| formula | symmetry | system | theory | remark | C_Q(⁹¹Zr) [MHz] | N↑ − N↓ in the atom's Voronoi cell [electrons] |
|---|---|---|---|---|---|---|
| monoclinic zirconia | P21/c | complex of substitutional nitrogen on the oxygen site and substitutional gallium on the zirconium site, charge +1, spin 1/2, on the O site with 3 Zr at a mean 2.09 Å, about C1 symmetry, nucleus: Zr with 7 O at 2.02 to 2.37 Å, 3.29 Å from the atom with the most spin | PBEsol on HSE06 geometries | this charge is never the stable one | 37.7 | 0.011 |